Calculated properties

Calculations on C2 Pt1 Rb2 in P-3m1, #164 with r²SCAN+rVV10 yield a shear modulus of 18 GPa and a Young modulus of 48 GPa.
Calculations on FeOF (iron oxyfluoride) in Pbca, #61 with r²SCAN+U yield a net magnetization of 0.00 μB/atom.
Calculations on Fe2 La1 Ni3 in Cmmm, #65 with DFT (r2SCAN) yield a ΔEf of -0.12 eV/atom.
With rev-vdW-DF2, we obtain for S₂Br₂ (disulfur dibromide) in Aea2, #41 a calculated density of 2.75 g/cm³ and an energy above the convex hull of competing phases of 49 meV per atom.
Calculations on InF₃ (indium(III) fluoride) in R-3c, #167 with hybrid DFT (HSE06) yield a computed minimum direct band gap of 6.48 eV. In the lab, it shows a band gap of 8.2 eV.
With GW (G0W0 from HSE06), we obtain for Cs2PbO2 in P-1 a computed E_gap of 3.68 eV.
With r²SCAN+U, we obtain for double perovskite La₂CoTiO₆ a ΔEf of -3.25 eV/atom.
With r²SCAN+U+rVV10, we obtain for Tl2CoVCl6 in Pc a net magnetization of 0.00 μB/atom.